First-principles data

A Ni_C center in diamond (carbon) (charge 0, spin 1, about C3v symmetry, nucleus: C with 4 C at 1.51 to 1.55 Å, 2.61 Å from the atom with the most spin, mean of 3 alike) was studied in r2SCAN on HSE06 geometries (remark: in a test radical the isotropic part was over 25% off the all-electron value), where its A_iso(¹³C) equals 4.08 MHz and its b(¹³C) (where A∥ = a + 2b) equals 0.89 MHz.

F on C's site next to Ge on Si's site in 4H-SiC (space group P63mc) (4H polytype, charge 0, spin 1/2, on the hexagonal site of Si and the quasi-cubic site of C, about C1 symmetry, nucleus: C with 4 Si at 1.87 to 1.90 Å, 4.41 Å from the atom with the most spin) was studied in r2SCAN on HSE06 geometries (remark: in a test radical the isotropic part was over 25% off the all-electron value), where its A_iso(¹³C) equals 31.4 MHz and its b(¹³C) (where A∥ = a + 2b) equals 1.54 MHz.